DFT results

Formula, System, Functional, Remark, WBI of the Ga–P bond to the leaving group, IAO charge on the central Ga atom [e], net atomic charge of the leaving P from IAO population analysis [e]
intermediate in the aqueous cleavage of the Ga-P bond of Ga(OH)2(H2O)-PH2 (a cluster model of GaP) by water, "no further explicit waters, etchant at 1 mol/L, hydrolysis; at this point: with the bond whole and no new group other than water on the metal", ωB97M-V/SMD//B3LYP-D4, -, 0.60, 1.23, 0.28
"TS2 (Ga–P hydrolysis by H2O, GaP model cluster Ga(OH)2(H2O)-PH2, aqueous phase)", "3 further explicit waters, in pure water, hydrolysis; at this point: Ga-P breaks", ωB97M-V/SMD//B3LYP-D4, -, 0.30, 1.26, 0.17
first transition state in the aqueous oxidation of the Ga-P bond of GaCl2(H2O)-PH2 (a cluster model of GaP) by H2O2, "3 further explicit waters, etchant at 1 mol/L, multistep oxidation; at this point: P-O forms, O-O breaks and H transfer", ωB97M-V/SMD//B3LYP-D4, "probably too high, as this functional overestimates saddles with a long O-O bond", 0.88, 0.81, -0.01